Computed values

Formula & Case & Method & Remark & Peak cross-section of the O K-edge absorption (the only peak) [Mb] \\
\hline
InGaZnO4 quenched into the amorphous state at 270 K ps⁻¹ & O atom (neighbours Ga at 1.87 Å (which has 4 O), Ga at 1.88 Å (4 O), In at 2.13 Å (4 O)), defect-free, melt-quenched sample 1, broadened by 1 eV, energy scale aligned to the experimental peak of ZnO & r2SCAN with a full core hole & not checked against measurements; a learned potential made the glass & 1.22 \\